r2SCAN+rVV10 predicts that the band of the O-H stretch of weakly hydrogen-bonded OH bonded to Si (one mode per cell) at the reacting site before the step Al-O-H* + Hf(NMe2)4 → Al-O-Hf(NMe2)3* + HNMe2 (earlier: AlMe3 monomer binds at O-H and loses Me as CH4, then H2O replaces the grafted group's Me with OH, releasing CH4 (twice)) on α-cristobalite SiO2(101) with a single-silanol density of 4.9 nm⁻² (A_cell = 1.6 nm²) (remark: such values missed their lab check in r2SCAN+rVV10) has a harmonic vibrational wavenumber ν̃ of 3773 cm^-1 and a harmonic frequency with H replaced by D of 2748 cm^-1.

RPBE on r2SCAN geometries predicts that Cd diffusing by the vacancy mechanism in ZrC (zirconium carbide) (Fm-3m, No. 225) (C-site substitutional–vacancy pair, vacancy also on the C site) (remark: not checked against measurements) has a binding energy of the solute–vacancy pair (positive values mean binding) of 0.13 eV.

transition-state theory on PBEsol with r2SCAN+rVV10's prefactor predicts that a single Re adatom on Pt(111) (remark: the same calculation in r2SCAN+rVV10 missed its lab check on barriers) has a site-to-site jump frequency per path along the easiest direction at 25 °C of 4200 s⁻¹, a site-to-site jump frequency per path along the easiest direction at 100 °C of 280000 s⁻¹, a site-to-site jump frequency per path along the easiest direction at 250 °C of 3.4e+07 s⁻¹ and a site-to-site jump frequency per path along the easiest direction at 400 °C of 4.9e+08 s⁻¹.

r2SCAN+rVV10 predicts that a gain peak (mostly the twist of CH2 bonded to two C) in the infrared difference spectrum (after less before, reacting groups only, field normal to the surface, 20 cm-1 line width) of the step Si-H* + Ru(EtCp)(dmpd) → Si-Ru(EtCp)* + Hdmpd (dmpd = 2,4-dimethylpentadienyl) on H-terminated Si(100)-(2×1) (one H per dimer atom) (A_cell = 1.2 nm²) (remark: not checked against measurements; the product may have lower forms) has an IR band strength gained per cell, quoted for a single line with the same peak height of 2.1 km/mol.

r2SCAN with a full core hole gives an O atom (neighbours Ga at 1.86 Å (which has 5 O), Ga at 1.89 Å (3 O), In at 2.11 Å (5 O); 2.44 Å from the defect) at an O vacancy (charge 0; the missing O was bonded to 3 Ga; nearest metals Ga at 1.4 Å, Ga at 1.6 Å, Ga at 2.8 Å, Ga at 3.2 Å and Ga at 3.4 Å) in amorphous In-Ga oxide (In:Ga = 1:5) (1 eV broadening, energy scale calibrated to ZnO's measured peak) (remark: not checked against measurements; a learned potential made the glass) an O K-edge XANES peak height (absolute cross section, peak 1 of 2) of 1.14 Mb and a cross section at the 2nd of 2 maxima in the O K-edge NEXAFS of 0.70 Mb.

DFT (r2SCAN) gives interstitial H in amorphous In-Ge oxide (In:Ge = 5:1) (charge +1, as a hydroxyl whose O is bonded to In at 2.20 Å, In at 2.29 Å, In at 2.40 Å, with the next O 1.82 Å from H) (remark: a learned potential made the glass; this method's wavenumbers just missed their lab check) a harmonic O–H stretch wavenumber of 3368 cm^-1, an O–H bond length of 0.984 Å and a Bader charge on H of 0.60 e.

HISS gives oxygen-vacancy–nitrogen complex near the interface of an amorphous HfO2 film on amorphous In2O3 (6.5 Å from interface 1 on the amorphous In2O3 side) (remark: one site in one model; shallow levels aren't counted; the defect moves or rebonds away from this site; includes a wider rearrangement of the stack; a more oxidized form may be more stable; its depth differs with its charge) a charge state stable throughout the band gap of amorphous In2O3 of 5 e.

r2SCAN+rVV10//rev-vdW-DF2 gives SiH3CH3(ads) → SiH2CH3(ads) + H(ads) on TaSi2(10-12) (Si termination, Si precoverage 11.8 nm⁻²) (lateral cell area: 1.53 nm²) (remark: the same calculation in rev-vdW-DF2 missed its lab check on clean surfaces' barriers; it binds differently on the clean surface) a change in transition-state energy from the clean surface, with both energies relative to the gas of 0.97 eV.

transition-state theory on rev-vdW-DF2//r2SCAN+rVV10 predicts that the reaction Ga(C2H5)3(g) → Ga(C2H5)2* + C2H5* (dissociative adsorption; Ga(C2H5)2 goes to the As atom and C2H5 to the In atom) at two bonded surface atoms (bare In and bare As) on clean InAs(110) (1.57 nm² cell) (remark: r2SCAN+rVV10 missed its lab check on barriers; a higher saddle may lie on the way; a lower path may exist) has a log k (base 10, s⁻¹) referenced to the adsorbed state, T = 400 °C of 8.0, a log k (base 10, s⁻¹) referenced to the adsorbed state, T = 550 °C of 8.7 and a log k (base 10, s⁻¹) referenced to the adsorbed state, T = 700 °C of 9.2.

PBEsol on r2SCAN geometries gives Cr migration by the vacancy mechanism in MoC (P-6m2) (on Mo's site, paired with a vacancy of Mo) (remark: the same calculation in r2SCAN missed its lab check) a diffusion activation energy at constant vacancy concentration of 3.11 eV.

DFT (r2SCAN) predicts that Cd diffusing by the vacancy mechanism in Ni2Si (nickel silicide) (Pnma, No. 62) (Ni-substitutional, in a pair with V_Ni, axes chosen so that c > a > b) (remark: this method missed its lab check) has a diffusion activation energy at constant vacancy concentration of 1.07 eV.

r2SCAN-D4/SMD//B3LYP-D4 with no outer waters predicts that the conversion of [Sn(H2PO4)(OH)3(H2O)2] to [Sn(H2PO4)2(OH)2(H2O)2] in water with uptake of H3PO4 and release of H2O (ligand, in any protonation state: phosphate) (remark: not checked against measurements, and ωB97M-V/SMD's mean absolute error on binding constants is 9.3 log units) has a logarithm of the equilibrium constant (log_10 K) at 25 °C of 9.1.

DD-PBE0 on HSE06 geometries predicts that Rh on Zr's site in monoclinic ZrO2 (P21/c) (charge 0, spin 1/2, about C1 symmetry, nucleus: Zr with 7 O at 2.07 to 2.27 Å, 3.61 Å from the atom with the most spin) (remark: hardly checked against measurements for such a metal; the isotropic part lacks core polarization) has an anisotropic component (A∥ − A_iso)/2 of the ⁹¹Zr hyperfine tensor of -1.07 MHz.

r2SCAN with semicore states gives an O atom (bonded to 1 Ga and 2 Zn at 1.81 to 2.03 Å) in amorphous Ga-Zn-O with Ga:Zn = 1:1 (melt-quench model no. 3, without defects) (remark: such values missed their lab check; a learned potential made the glass) a NQCC C_Q for ¹⁷O of 4.44 MHz.

DFT (r2SCAN) predicts that Pca2₁ Hf0.5Zr0.5O2 with Ba on 6.25% and Nb on 12.5% of the cation sites (zero external stress, one special quasi-random Hf13Zr13Nb4Ba2O64 cell, domain-wall-free switching with interchange of the spacer and polar layers) (remark: not checked against measurements; another path to the same state is lower) has a polarization reversal barrier of 35.9 meV per formula unit.

r2SCAN+rVV10 on r2SCAN geometries gives cleavage on the (100) plane of Ge (Fd-3m) (cut between atomic planes 1.42 Å apart, reconstructed in a cell of 8.03 × 8.03 Å) (remark: not checked against measurements) a Griffith work of fracture after relaxation (both fracture surfaces together, lowest-energy structure identified by r2SCAN) of 2.39 J m-2.